First-principles data

compound & symmetry & system & theory & remark & result \\
\hline
bcc Mo Σ13 (510)[001] symmetric tilt grain boundary containing Ga & - & solute on the Mo site 2.2 Å away from the interface plane, boundary area of 0.76 nm² per solute atom & DFT-r2SCAN & this method missed its lab check & energy of the segregated solute minus that of the solute on a substitutional site in bulk Mo -0.35 eV \\
non-crystalline HfO2 carrying 6.7 OH per nm² of surface & - & Hf atom (in C4H12HfN2; bonded to 2 N, and to 4 O of the surface) of the adsorbed product of the step O-H* + O-Hf(NMe2)3* → (O)2Hf(NMe2)2* + HNMe2 (earlier: Hf(NMe2)4 binds at O-H and loses NMe2 as HNMe2), surface concentration Γ = 0.84 nm⁻² & r2SCAN ΔSCF on r2SCAN+rVV10 geometries & not checked against measurements; one small patch, and a learned potential made the glass; the product may have lower forms; less sure for a transition metal in a compound & ΔBE(Hf 4f7/2) vs. Hf bound to 4 N in Hf(NMe2)4(g) 0.05 eV; initial-state component of the Hf 4f7/2 CLS relative to Hf bonded to 4 N in gaseous TDMAH 0.79 eV; final-state part of the Hf 4f7/2 CLS vs. Hf bonded to 4 N in gas-phase TDMAH -0.74 eV \\
C on Si's site near the interface of nitrided SiO2 on the polar faces of 4H-SiC & - & 3.2 Å into the 4H-SiC from interface 1, the Si face, (0001), of 4H-SiC against nitrided SiO2 & DFT-r2SCAN & one site in one model; shallow levels aren't counted & stable charge state in the p-type limit (EF at the top of the 4H-SiC valence band) 1 e; most stable charge state when EF lies at the CBM of 4H-SiC -1 e \\
tantalum(III) nitride & P-62m & substitutional Cd on the Ta site, most stable of the symmetry-inequivalent sites & optB86b-vdW on r2SCAN geometries & not checked against measurements; may not be converged with the cell's size & solution energy of Cd relative to bulk Cd and bulk Ta 4.17 eV \\
aqueous conversion of [Hf(C7H4O3)(H2O)6]²⁺ (square antiprismatic, singlet, ligand bound by 1 carboxyl O and 1 phenolic O) to [Hf(C7H5O3)(OH)(H2O)5]²⁺ (dodecahedral, singlet, ligand bound by 2 carboxyl O, protonated at phenolic O) & - & balanced by liquid water; ligand, in any protonation state: salicylate & ωB97M-V/SMD//B3LYP-D4 with no outer waters & not checked against measurements & change in standard Gibbs free energy at 25 °C 0.1 kJ/mol \\
non-crystalline In–Ga–Zn oxide with [In]:[Ga]:[Zn] = 1:3:2 & - & O atom (neighbours Ga at 1.82 Å (which has 4 O), Zn at 2.04 Å (5 O), In at 2.11 Å (6 O)), quenched structure 5, no defects, broadening of 1 eV, energy axis shifted so the ZnO peak matches experiment & LAK with a full core hole on r2SCAN geometries & such values missed their lab check; a learned potential made the glass & O K-edge absorption threshold (taken at a cross-section of 0.25 Mb) 531.86 eV; absorption-weighted mean photon energy ⟨E⟩ at the O K edge from 528 to 548 eV 538.60 eV; E_peak (O K-edge XAS, peak 1 of 4) 533.6 eV; O K-edge photoabsorption peak location (no. 2 of 4) 536.8 eV; energy of the 3rd of 4 peaks in the O K-edge XAS spectrum 541.4 eV; E_peak (O K-edge XAS, peak 4 of 4) 547.1 eV \\
clean NiSi(010) (Pnma setting, b the shortest axis) & - & N atom (bonded to 2 C and Ta; N-C 1.45 Å, N-Ta 1.94 Å; one of 2 alike) of intact adsorbed Ta(NMe2)5, surface concentration Γ = 0.44 nm⁻² & RPBE ΔSCF on r2SCAN+rVV10 geometries & its lab check passed, but had no case like this; the thin slab distorts; the surface is metastable, as it has a lower form; at best metastable, as a reacted form is lower; a charge-transfer final state, so the main line may lie higher & N 1s BE (vs. EF, one-point calibration to experiment) 399.28 eV \\
Si(111)-(2×2) adatom/rest-atom model + 5.9 HBr/nm² (adsorbed on the bare surface) & - & removal of one surface atom as SiBr2(g), surface area of 1.53 nm² per cell & rev-vdW-DF2//r2SCAN+rVV10 & not checked against measurements; a rebuilt layer, which a real surface needn't reach; an upper bound & energy cost of removal at the easiest site found, with any ligands abstracted from the surface 1.68 eV \\
amorphous In-Zn-O with In:Zn = 1:5 & - & O atom (bonded to 4 Zn at 1.92 to 2.03 Å) (the higher in coupling of 2 such), defect-free, melt-quenched sample 3 & r2SCAN with semicore states & such values missed their lab check; a learned potential made the glass; the sign means little, as η is near 1 & ¹⁷O quadrupole coupling constant (C_Q) -1.63 MHz \\
TiN & Fm-3m & (332) surface, unreconstructed, vicinal to Ti-ended (111), second lowest-energy edge termination in PBEsol at midway chemical potentials, whose least coordinated atom is Ti with 2 neighbours, with 0.33 fewer N atoms per period than the crystal and its terraces would have & r2SCAN+rVV10 on rescaled PBEsol geometries & not checked against measurements; run without spin, though a magnetic state lies lower & surface formation energy (chemical potentials midway between the pure elements' limits) 4.58 J/m^2 \\
MgO & Fm-3m & B on Mg's site next to Sc on Mg's site, charge +1, spin 1/2, about Cs symmetry, nucleus: Mg with 6 O at 2.04 to 2.12 Å and 1 B at 2.53 Å, 2.53 Å from the atom with the most spin & r2SCAN on HSE06 geometries & the isotropic part lacks core polarization & A_iso(²⁵Mg) -3.75 MHz; axial component b of the ²⁵Mg hyperfine tensor (A∥ = A_iso + 2b) -0.14 MHz \\
reaction Ru(dmpd)2(g) + 1/2 CH3OH(g) → Ru(s) + 2 Hdmpd(g) + 1/2 CO(g) & - & Hdmpd: 2,4-dimethyl-1,3-pentadiene, dmpd: 2,4-dimethylpentadienyl & RPBE//rev-vdW-DF2 & this method missed its lab check, putting depositions too far uphill & ΔEel for the reaction -1.02 eV; reaction free energy at 200 °C with each gas at 1 bar -2.24 eV; reaction free energy at 300 °C with each gas at 1 bar -2.48 eV; reaction free energy at 400 °C with each gas at 1 bar -2.73 eV \\
gas-phase abstraction by NH2 from Sc(N(CH3)2)3, giving Sc(CH3NCH2)(N(CH3)2)2 + NH3 & - & - & ωB97M-V//ωB97X-D3(BJ) & this method missed its lab check on transition metals' reaction enthalpies & enthalpy of reaction at 298 K -107.6 kJ/mol; Gibbs free energy of reaction at 100 °C and 1 bar -112.0 kJ/mol; Gibbs free energy of reaction at 200 °C and 1 bar -113.2 kJ/mol; Gibbs free energy of reaction at 300 °C and 1 bar -114.4 kJ/mol; Gibbs free energy of reaction at 400 °C and 1 bar -115.6 kJ/mol \\
Ti2CN & I4_1/amd & substitutional Bi on the Ti site, ordered phase of the alloy & optB86b-vdW on r2SCAN geometries & not checked against measurements & solution energy of Bi relative to bulk Bi and bulk Ti 9.28 eV \\
zinc-blende indium monophosphide & F-43m & pair made of H at an interstitial site and substitutional N on the P site, charge 0, spin 1/2, about C3v symmetry, nucleus: In with 1 H at 2.32 Å and 3 P at 2.55 Å, with the most spin & DD-PBE0 on HSE06 geometries & the isotropic part lacks core polarization & ¹¹⁵In isotropic hyperfine constant 1908 MHz; ¹¹⁵In dipolar hyperfine coupling T (A∥ = A_iso + 2T) 124 MHz \\
molybdenum monophosphide & P-6m2 & freestanding 0.65 nm (11-20) film, thickness: 4 atomic layers, top-side adsorbate: ordered N at 5.6 atoms/nm², temperature: 300 K, transport direction: [1-100] & PBEsol on rescaled r2SCAN geometries & not checked against measurements; functionals differ widely on its moments & Sharvin conductance per unit width with EF shifted by -0.2 eV 3.38 G₀/nm; Sharvin conductance per unit width with EF shifted by -0.1 eV 3.58 G₀/nm; Sharvin conductance per unit width with EF shifted by +0.1 eV 3.23 G₀/nm; Sharvin conductance per unit width with EF shifted by +0.2 eV 3.89 G₀/nm \\